Computed values

Sn0.881Hf0.119O2 (space group P42/mnm), random alloy
functional: HSE06
calculated band gap with spin-orbit coupling: 3.20 eV
calculated gap bowing: -0.29 eV

InGaZnO4 (space group P2/m), Hf on In's site next to interstitial F, an ordered alloy
functional: HSE06
remark: Hf_In–F_i(+2) can rearrange into a lower defect; Hf_In–F_i can rearrange into a lower defect; F_i can rearrange into a lower defect
binding energy (positive if they attract) (Fermi level at the valence band's top): -0.03 eV